## ordered AlSe0.5S0.5 in R3m, #160
rev-vdW-DF2 results
remark: without LO-TO splitting
highest optical phonon frequency at Γ: 465 cm-1

## Pd1 Sb1 Sn1 in F-43m, #216, on the lattice of NiSnSb
N12 results
electronic density of states near the Fermi level (within about 0.2 eV): 0.547 states/eV per atom
Fermi-surface average of vF: 7.503 10⁵ m/s

## Ir1 Mg1 Ta1 Zn1 in F-43m, #216
BLYP results
min. optical phonon freq. at Γ (imag. as negative): 106.2 cm-1

## YSc2GaN4 in Cmmm, -2.4% biaxial strain in the (001) plane
optB86b-vdW results
computed min. direct gap: 0.328 eV

## LaLuCu2O2Se2 in P4mm
PBEsol+U results
average high-frequency dielectric constant: 8.057
n_avg (long-wavelength limit, mean over directions): 2.838

## NiSiO3 in R-3
rigid-ion Morse (force field) results
atomic volume: 9.1 A^3/atom

## IrRuO4 in P-421m, 2 + 2 superlattice
PBEsol results
room-temperature resistivity: 14.1 uOhm cm

## Ag1 Ni4 Sb1 in C2/m, #12
PBEsol results
min. optical phonon freq. at Γ (imag. as negative): 46.52 cm-1